Calculated properties

Si on Hf's site near the interface of monoclinic HfO2(001) on amorphous SiO2, interface 1 + 1.3 Å into m-HfO2, 7 oxygen neighbours by HSE06 (remark: one site in one model; a metastable level; involves a charge at which the stack's own anions bond to each other; this method missed its lab check) → Fermi level above the monoclinic HfO2 VBM at which charge states +2 and +1 have equal formation energy 1.45 eV, ε(+2/+1) below the conduction band minimum of monoclinic HfO2 4.23 eV, +2/+1 CTL referenced to the VBM of amorphous SiO2 2.00 eV, (+2/+1) charge transition level below the CBM of amorphous SiO2 5.48 eV